Computed values

With RPBE//r²SCAN+rVV10, we obtain for the reaction O-Ta(NMe2)4* + O → O-Ta(NMe2)3(NMeCH2)* + OH (hydrogen abstraction by a radical; following O-H* + Ta(NMe2)5 → O-Ta(NMe2)4* + HNMe2; the grafted Ta is bonded to one O of the surface) on α-cristobalite SiO2(101) with 4.9 single silanols per nm² (1.63 nm² cell) (remark: not checked against measurements) a reaction energy at the most stable site found, from separated reactants to separated products of -0.78 eV.